{"compound": "Ni7In3", "space_group": "C2/m, #12", "method": "DFT-PBEsol", "Θ_D (elastic) [K]": 362.7}
{"compound": "CaLaAsSe", "space_group": "R3m", "method": "DFT-PBEsol", "Θ_D (elastic) [K]": 288.7}